Computed values

rhombohedral CdAlSbTe (R3m, no. 160) | r2SCAN+rVV10 | volume 31.7 Å³ per atom
rhombohedral ScVC2 (R-3m, no. 166) | DFT (r2SCAN) | volume 10.4 Å³ per atom